cubic Ba2CeMoO6 (space group Fm-3m, cubic) / DFT-HSE06 / calculated least direct gap: 0.96 eV
filled skutterudite UFe4P12 / DFT-HSE06 / calculated band gap: 1.1 eV [experiment: band gap = 0.05 eV (filled skutterudite, single crystal, transport gap from exp(Eg/2kT) fit, resistivity vs temperature)]
BaPo2 (space group I4/mcm) / r2SCAN+rVV10 / volume: 42 Å³/atom
orthorhombic Na2TiO3 (space group Cmc21, orthorhombic) / r2SCANh / calculated band gap: 5.6 eV
hexagonal W2I3Cl3 (space group P-62m, hexagonal) / r2SCAN+U+rVV10 / magnetic moment: 0.8 μB/atom
trigonal CrOF (space group P3m1, trigonal) / r2SCAN+rVV10 (remark: the magnetic order is undecided) / magnetic moment: 1.0 μB/atom
YCo3Zn2 (space group P6/mmm), wavelength: 633, thickness: 10 / r2SCAN, from the optical spectrum / plasma energy of the free electrons: 4.42 eV
rhombohedral V3Re3RuSi (space group R-3m, rhombohedral), no spin / DFT-r2SCAN / shear modulus: 144 GPa / Young's modulus: 371 GPa
TiRuP (space group P-62m) / DFT-PBE / volume: 14 Å³/atom
hexagonal NaIrPdZn3 (space group P-6m2, hexagonal) / DFT-r2SCAN / bulk modulus: 93 GPa
monoclinic K4WO4Te (space group Pm, monoclinic) / HSE06 under pressure (with r2SCAN+rVV10's cells and pressures) / HSE06 gap's slope with the logarithm of the volume: -3.62 eV / least direct HSE06 gap's slope with the logarithm of the volume: -4.32 eV
cubic AcRuO3 (space group Pm-3m, cubic), double counting: following, kelvin: 600 / PBEsol+DMFT at 600 K, paramagnetic / paramagnet's gap by DMFT: 0.0 eV / mass enhancement by DMFT: 1.7 / electronic heat capacity coefficient γ by DMFT, per formula unit: 13.2 mJ/(mol K²) / paramagnet's largest lasting local moment along one axis by DMFT: 0.4 μB / largest instantaneous local moment along one axis by DMFT: 1.34 μB